Simulation summary

NaH₄I in Immm
functional: r2SCAN+rVV10
ΔH_f: -0.45 eV per atom